## Ag2BeGeS4 in No. 82
r²SCAN results
theoretical density: 4.47 g/cm3
decomposition energy ΔEd (compound minus competing phases): -2 meV per atom
cohesive energy: 3.69 eV atom⁻¹

## Sc8CN3 in R-3m, (0001) surface
r²SCAN results
surface energy γ: 1.44 J m-2